Compound & Case & Theory & Remark & Intrinsic-atomic-orbital (IAO) charge of Si (ground state) [e] \\
\hline
SiO$_2$ on the polar planes of SiC (4H polytype) & Si atom (bonded to 3 C at 1.83 to 1.88 Å and 1 N at 1.90 Å; bonded to the added N; 1.0 Å into the 4H-SiC from the interface at the Si face (0001) of 4H-SiC) at a C dangling bond (backed by three Si, a C adatom over a second-layer C) with N in place of the C (charge +2; 0.1 Å into the 4H-SiC from the interface at the Si face (0001) of 4H-SiC) in a stack & HSE06 & one small model of the interface & 1.20 \\